{"compound": "trigonal BaGe2 (barium digermanide)", "space_group": "P-3m1", "system": "start: HSE06", "method": "G0W0 from HSE06 with spin-orbit coupling", "G₀W₀ margin of the topological class [eV]": 0.40, "signed inversion gap at the G0W0 level (negative when bands are inverted) [eV]": -2.04, "lasting inversion energy from one-shot GW [eV]": -0.40}
{"compound": "orthorhombic SrCaAu2As2", "space_group": "Pnnm", "system": "start: HSE06", "method": "G0W0 from HSE06 with spin-orbit coupling", "G₀W₀ margin of the topological class [eV]": 0.84, "signed inversion gap at the G0W0 level (negative when bands are inverted) [eV]": -0.84, "lasting inversion energy from one-shot GW [eV]": -0.84}
{"compound": "NaCd4BiAs4", "space_group": "P2/m", "system": "start: HSE06", "method": "G0W0 from HSE06 with spin-orbit coupling", "G₀W₀ margin of the topological class [eV]": 0.19, "signed inversion gap at the G0W0 level (negative when bands are inverted) [eV]": 0.19, "lasting inversion energy from one-shot GW [eV]": 0.19}
{"compound": "rhombohedral BaCaIn4Bi2Sb2", "space_group": "R-3m", "system": "start: HSE06", "method": "G0W0 from HSE06 with spin-orbit coupling", "G₀W₀ margin of the topological class [eV]": 0.57, "signed inversion gap at the G0W0 level (negative when bands are inverted) [eV]": -0.75, "lasting inversion energy from one-shot GW [eV]": -0.57}
{"compound": "CaSn2As2", "space_group": "R-3m", "system": "start: HSE06", "method": "G0W0 from HSE06 with spin-orbit coupling", "G₀W₀ margin of the topological class [eV]": 0.01, "signed inversion gap at the G0W0 level (negative when bands are inverted) [eV]": 0.01, "lasting inversion energy from one-shot GW [eV]": 0.01}
{"compound": "rhombohedral InSnTe", "space_group": "R-3m", "system": "start: HSE06", "method": "G0W0 from HSE06 with spin-orbit coupling", "G₀W₀ margin of the topological class [eV]": 0.19, "signed inversion gap at the G0W0 level (negative when bands are inverted) [eV]": 0.19, "lasting inversion energy from one-shot GW [eV]": 0.19}
{"compound": "rhombohedral ZnInSbTe", "space_group": "R3m", "system": "start: HSE06", "method": "G0W0 from HSE06 with spin-orbit coupling", "G₀W₀ margin of the topological class [eV]": 0.19, "signed inversion gap at the G0W0 level (negative when bands are inverted) [eV]": -0.19, "lasting inversion energy from one-shot GW [eV]": -0.19}
{"compound": "rhombohedral As2TeSe2", "space_group": "R-3m", "system": "start: HSE06", "method": "G0W0 from HSE06 with spin-orbit coupling", "G₀W₀ margin of the topological class [eV]": 1.05, "signed inversion gap at the G0W0 level (negative when bands are inverted) [eV]": -1.05, "lasting inversion energy from one-shot GW [eV]": -1.05}
{"compound": "monoclinic SnGe", "space_group": "C2/m", "system": "start: HSE06", "method": "G0W0 from HSE06 with spin-orbit coupling", "G₀W₀ margin of the topological class [eV]": 0.27, "signed inversion gap at the G0W0 level (negative when bands are inverted) [eV]": -0.27, "lasting inversion energy from one-shot GW [eV]": -0.27}
{"compound": "rhombohedral Sb2Te2S", "space_group": "R-3m", "system": "start: HSE06", "method": "G0W0 from HSE06 with spin-orbit coupling", "G₀W₀ margin of the topological class [eV]": 0.12, "signed inversion gap at the G0W0 level (negative when bands are inverted) [eV]": 0.12}
{"compound": "trigonal GeSb4Se4", "space_group": "P-3m1", "system": "start: HSE06", "method": "G0W0 from HSE06 with spin-orbit coupling", "G₀W₀ margin of the topological class [eV]": 0.54, "signed inversion gap at the G0W0 level (negative when bands are inverted) [eV]": -0.54}
{"compound": "trigonal NaIn4As3", "space_group": "P-3m1", "system": "start: HSE06", "method": "G0W0 from HSE06 with spin-orbit coupling", "G₀W₀ margin of the topological class [eV]": 0.22, "signed inversion gap at the G0W0 level (negative when bands are inverted) [eV]": -0.22, "lasting inversion energy from one-shot GW [eV]": -0.22}
{"compound": "rhombohedral GaSn2Sb", "space_group": "R3m", "system": "start: HSE06", "method": "G0W0 from HSE06 with spin-orbit coupling", "G₀W₀ margin of the topological class [eV]": 0.01, "signed inversion gap at the G0W0 level (negative when bands are inverted) [eV]": -0.01, "lasting inversion energy from one-shot GW [eV]": -0.01}
{"compound": "cubic CaSn3", "space_group": "Pm-3m", "system": "start: HSE06", "method": "G0W0 from HSE06 with spin-orbit coupling", "G₀W₀ margin of the topological class [eV]": 0.67}
{"compound": "TlBiTeSe", "space_group": "R-3m", "system": "start: HSE06", "method": "G0W0 from HSE06 with spin-orbit coupling", "G₀W₀ margin of the topological class [eV]": 0.10, "signed inversion gap at the G0W0 level (negative when bands are inverted) [eV]": 0.10, "lasting inversion energy from one-shot GW [eV]": 0.10}
{"compound": "cubic In4Bi3Sb", "space_group": "P-43m", "system": "start: HSE06", "method": "G0W0 from HSE06 with spin-orbit coupling", "G₀W₀ margin of the topological class [eV]": 1.51, "signed inversion gap at the G0W0 level (negative when bands are inverted) [eV]": -1.51, "lasting inversion energy from one-shot GW [eV]": -1.51}
{"compound": "tetragonal AgGaGe2As4", "space_group": "I-4", "system": "start: HSE06", "method": "G0W0 from HSE06 with spin-orbit coupling", "G₀W₀ margin of the topological class [eV]": 0.13, "signed inversion gap at the G0W0 level (negative when bands are inverted) [eV]": 0.13}
{"compound": "cubic Zn4Ge5As6Po", "space_group": "F-43m", "system": "start: HSE06", "method": "G0W0 from HSE06 with spin-orbit coupling", "G₀W₀ margin of the topological class [eV]": 0.85, "signed inversion gap at the G0W0 level (negative when bands are inverted) [eV]": -0.85, "lasting inversion energy from one-shot GW [eV]": -0.85}
{"compound": "SrCdGe", "space_group": "Pnma", "system": "start: HSE06", "method": "G0W0 from HSE06 with spin-orbit coupling", "G₀W₀ margin of the topological class [eV]": 0.26, "signed inversion gap at the G0W0 level (negative when bands are inverted) [eV]": 0.26, "lasting inversion energy from one-shot GW [eV]": 0.26}
{"compound": "rhombohedral GaSnTe", "space_group": "R-3m", "system": "start: HSE06", "method": "G0W0 from HSE06 with spin-orbit coupling", "G₀W₀ margin of the topological class [eV]": 0.30, "signed inversion gap at the G0W0 level (negative when bands are inverted) [eV]": -0.34, "lasting inversion energy from one-shot GW [eV]": 0.00}
{"compound": "rhombohedral BiSiTe3", "space_group": "R-3", "system": "start: HSE06", "method": "G0W0 from HSE06 with spin-orbit coupling", "G₀W₀ margin of the topological class [eV]": 0.68, "signed inversion gap at the G0W0 level (negative when bands are inverted) [eV]": 0.68}
{"compound": "TaRuAs", "space_group": "Pnma", "system": "start: HSE06", "method": "G0W0 from HSE06 with spin-orbit coupling", "G₀W₀ margin of the topological class [eV]": 0.63, "signed inversion gap at the G0W0 level (negative when bands are inverted) [eV]": -0.63, "lasting inversion energy from one-shot GW [eV]": 0.00}
{"compound": "rhombohedral SbAs (antimony arsenide)", "space_group": "R-3m", "system": "start: HSE06", "method": "G0W0 from HSE06 with spin-orbit coupling", "G₀W₀ margin of the topological class [eV]": 0.38, "signed inversion gap at the G0W0 level (negative when bands are inverted) [eV]": -1.94, "lasting inversion energy from one-shot GW [eV]": -0.38}
{"compound": "monoclinic NaBi2", "space_group": "C2/m", "system": "start: HSE06", "method": "G0W0 from HSE06 with spin-orbit coupling", "G₀W₀ margin of the topological class [eV]": 0.17, "signed inversion gap at the G0W0 level (negative when bands are inverted) [eV]": -0.37, "lasting inversion energy from one-shot GW [eV]": -0.17}
{"compound": "cubic Y4Sb3As", "space_group": "Pm-3m", "system": "start: HSE06", "method": "G0W0 from HSE06 with spin-orbit coupling", "G₀W₀ margin of the topological class [eV]": 0.87, "signed inversion gap at the G0W0 level (negative when bands are inverted) [eV]": -0.96, "lasting inversion energy from one-shot GW [eV]": -0.87}
{"compound": "cubic AgPb3Se3Br", "space_group": "Pm-3m", "system": "start: HSE06", "method": "G0W0 from HSE06 with spin-orbit coupling", "G₀W₀ margin of the topological class [eV]": 0.11, "signed inversion gap at the G0W0 level (negative when bands are inverted) [eV]": -0.68, "lasting inversion energy from one-shot GW [eV]": 0.00}
{"compound": "cubic NaZnBi", "space_group": "F-43m", "system": "start: HSE06", "method": "G0W0 from HSE06 with spin-orbit coupling", "G₀W₀ margin of the topological class [eV]": 1.40, "signed inversion gap at the G0W0 level (negative when bands are inverted) [eV]": -1.40, "lasting inversion energy from one-shot GW [eV]": -1.40}
{"compound": "AgAsS", "space_group": "Pnma", "system": "start: HSE06", "method": "G0W0 from HSE06 with spin-orbit coupling", "G₀W₀ margin of the topological class [eV]": 0.91, "signed inversion gap at the G0W0 level (negative when bands are inverted) [eV]": 0.91}
{"compound": "cubic LiAuTe", "space_group": "F-43m", "system": "start: HSE06", "method": "G0W0 from HSE06 with spin-orbit coupling", "G₀W₀ margin of the topological class [eV]": 0.62, "signed inversion gap at the G0W0 level (negative when bands are inverted) [eV]": -0.64, "lasting inversion energy from one-shot GW [eV]": -0.62}
{"compound": "tetragonal BaGeBi2", "space_group": "I-42d", "system": "start: HSE06", "method": "G0W0 from HSE06 with spin-orbit coupling", "G₀W₀ margin of the topological class [eV]": 0.52}
{"compound": "rhombohedral Sb (antimony)", "space_group": "R-3m", "system": "start: HSE06", "method": "G0W0 from HSE06 with spin-orbit coupling", "G₀W₀ margin of the topological class [eV]": 1.10, "signed inversion gap at the G0W0 level (negative when bands are inverted) [eV]": -1.10, "lasting inversion energy from one-shot GW [eV]": -1.10}
{"compound": "trigonal CaSb4Te4", "space_group": "P-3m1", "system": "start: HSE06", "method": "G0W0 from HSE06 with spin-orbit coupling", "G₀W₀ margin of the topological class [eV]": 0.32, "signed inversion gap at the G0W0 level (negative when bands are inverted) [eV]": -0.34}